MgPtS3 [R-3] | r2SCAN+rVV10 | bulk modulus B0: 95 GPa
MnAs2 [I2_12_12_1] | r2SCAN meta-GGA | bulk modulus B0: 40 GPa
ZnPdO3 [R3c] | r2SCAN+rVV10 | bulk modulus B0: 209 GPa
Sr2Bi2O5 [Pnma] | r2SCAN meta-GGA | bulk modulus B0: 50 GPa
RaBa2PbTe4 [Cmmm] | r2SCAN meta-GGA | bulk modulus B0: 32 GPa
CsKTi4V6O24 [R-3] | r2SCAN+U | bulk modulus B0: 40 GPa
CdGeTeSe [P3m1] | r2SCAN+rVV10 | bulk modulus B0: 42 GPa
KAuAl2Te3Se [I4_1/acd] | r2SCAN meta-GGA | bulk modulus B0: 25 GPa
Ni5SbAs [P4/mmm] | r2SCAN meta-GGA | bulk modulus B0: 179 GPa
Mo4S7 [Pm] | r2SCAN+rVV10 | bulk modulus B0: 50 GPa
LiPtSbS3 [P2_12_12_1] | r2SCAN+rVV10 | bulk modulus B0: 39 GPa
SrIrO4 [Cm] | r2SCAN meta-GGA | bulk modulus B0: 57 GPa
BaMgO2 [P3_121] | r2SCAN meta-GGA | bulk modulus B0: 86 GPa
Zr2Nb4In [P4/nmm] | r2SCAN+rVV10 | bulk modulus B0: 135 GPa
K2SnTe5 [I4/mcm] | r2SCAN meta-GGA | bulk modulus B0: 18 GPa
CdAlSbTe [R3m] | r2SCAN+rVV10 | bulk modulus B0: 49 GPa